Compound  Space group  Functional  Mean distance d_avg of the 8 nearest atoms from the Ag site [Å]
monoclinic AgIn4AuSn4  C2  DFT-PBEsol  2.849